Simulation summary

At the HSE06 level, copper on the gallium site in GaAs (total magnetic moment 2 μB for q = 0 and 1 μB for q = -1) (remark: such energies were too low in their lab check) shows a classical (Franck-Condon) emission energy for radiative electron capture at charge 0 of 1.07 eV, an E_opt (vertical), electron photoionization to the conduction band from charge -1 of 1.22 eV, a vertical emission energy for radiative capture of a hole by the defect in charge state -1 of 0.13 eV and a Franck-Condon photoionization energy for hole release from charge 0 of 0.28 eV. At the r2SCAN level, a complex of the nitrogen vacancy and hafnium on the aluminum site in AlN (total magnetic moment 1 μB for q = -1 and 0 μB for q = -2) (remark: such values missed their lab check) shows a full width at half maximum of the emission band at 0 K for hole capture at charge -2 of 0.50 eV.